DFT (r2SCAN) gives sodium hexafluorophosphate (space group #225) a bulk modulus of 27 GPa.

r²SCAN+rVV10 predicts that Al₂As₄Ba₃ (space group #62) has a bulk modulus of 43 GPa.